AlGaInPAs2 [Cc] by PET-MAD-S 1.6 (machine-learned potential) => compression modulus 66 GPa
NbTaNa2O6 [R3] by SevenNet-0 (machine-learned potential) => compression modulus 111 GPa
ordered Ta0.5Nb0.5N [P-6] by PET-OMat-S (machine-learned potential) => compression modulus 294 GPa
MoW2NbSi8 [Cmmm] by GGA-PBEsol => compression modulus 216 GPa
Al2Ga3PAs4 [R3m] by GGA-PBE => compression modulus 66 GPa
TiHfSrBaO6 [Pmm2] by GGA-PBEsol => compression modulus 152 GPa
GaB2P3 [Cmc2_1] by MACE-MPA-0 (machine-learned potential) => compression modulus 99 GPa
SnMg2GeO6 [R3] by GGA-PBE => compression modulus 155 GPa
Zn4Se2TeS [I-42m] by r²SCAN => compression modulus 64 GPa
AlInHgO4 [R3m] by GGA-PBE => compression modulus 147 GPa
Zn2Hg3CdTe6 [P1] by PET-MAD-S 1.6 (machine-learned potential) => compression modulus 42 GPa
GeBi2I2 [R-3m] by LDA => compression modulus 30 GPa
Rh2CdPbGe2 [Cm] by SevenNet-0 (machine-learned potential) => compression modulus 98 GPa
AuPt [P4/mmm] by GGA-PBEsol => compression modulus 230 GPa
Zn4Sr3Ba5S12 [Pm] by PET-MAD-S 1.6+D3(BJ) (machine-learned potential) => compression modulus 50 GPa
Mg3ZnIn2 [P-62m] by PET-MAD-S 1.6 (machine-learned potential) => compression modulus 49 GPa
body-centered cubic sodium by GGA-PBE => compression modulus 10 GPa; vs lab value: bulk modulus = 6.5 GPa
NbHfTiC3 [P3m1] by GGA-PBE => compression modulus 261 GPa
ordered ZnS0.8Te0.2 [I-4m2] by SevenNet-l3i5 (machine-learned potential) => compression modulus 64 GPa
NbTaTiC3 [P3m1] by PET-OMat-S (machine-learned potential) => compression modulus 281 GPa
chromium(III) telluride (Cr2Te3) [R-3] by GGA-PBEsol => compression modulus 50 GPa
Zn3Hg3Se3TeS2 [P31m] by GGA-PBE => compression modulus 48 GPa
Pd6ZnHg [P-6m2] by LDA => compression modulus 198 GPa
Ga2InAs3 [I-4m2] by GGA-PBE => compression modulus 56 GPa
YSc5N6 [C2/m] by PET-MAD-S 1.6 (machine-learned potential) => compression modulus 182 GPa
Sn5GeC6 [P31m] by LDA => compression modulus 153 GPa
β-Mn2V2O7 [C2/m] by PET-OMat-S (machine-learned potential) (remark: not the ground state) => compression modulus 97 GPa
Mg2Zn3O5 [Imm2] by SevenNet-l3i5 (machine-learned potential) => compression modulus 123 GPa
WRuO4 [Cmmm] by PET-MAD-S 1.6 (machine-learned potential) => compression modulus 234 GPa
Al3P2As [P3m1] by PET-OMat-S (machine-learned potential) => compression modulus 77 GPa
InAl5Ga6As3Sb9 [Cm] by PET-OMat-S (machine-learned potential) => compression modulus 48 GPa
Cd4Zn3HgSe8 [Cm] by PET-MAD-S 1.6 (machine-learned potential) => compression modulus 52 GPa